Q: What does DFT (r2SCAN) give for Mg diffusion via vacancies in NbC (niobium carbide) (#225) (substituting for Nb, as a complex with a vacant Nb site)?
A: The Bader charge of Mg (at the transition state) is 1.68 e, the magnetic moment of Mg (at the transition state) is 0 μB, the relaxation volume (at the transition state) is 3.8 Å³, the shortest Mg-C distance (at the transition state) is 2.14 Å and the shortest Mg-Nb distance (at the transition state) is 2.58 Å.

Task: estimate the DFT (r2SCAN) result for amorphous ZrB2 with one Zr atom replaced by Mg (unweighted average over sites) (remark: a learned potential made the glass).
Answer: Bader charge of Mg 1.63 e, Bader volume of Mg 5.5 Å³, magnetic moment of Mg 0 μB and distance from Mg to its nearest atom 2.41 Å

Q: What does DFT (r2SCAN) give for the Mg–F complex (Mg(Si)–F(i)) in 4H-silicon carbide (#186) (4H polytype, charge -1, on the Si site with 4 C at 1.88 to 1.89 Å, atom: Mg with 1 F at 1.77 Å, 4 C at 2.02 to 2.32 Å and 3 Si at 2.57 to 2.59 Å, part of the defect)?
A: The Bader charge of Mg (ground state) is 1.58 e.

Task: estimate the DFT (r2SCAN) result for the Mg–O complex (Mg(Ga)–O(P)) in cubic gallium phosphide (charge 0, atom: Mg with 1 O at 2.10 Å and 3 P at 2.52 Å, part of the defect).
Answer: Bader charge of Mg (ground state) 1.59 e

Q: What does DFT (r2SCAN) give for a substitutional vanadium impurity at the Mg site in periclase (magnesium oxide) (charge +3, atom: Mg with 6 O at 2.04 to 2.16 Å, 3.0 Å from the defect)?
A: The Bader charge of Mg (ground state) is 1.67 e and the change in the Bader charge of Mg (from the perfect crystal) is 0.00 e.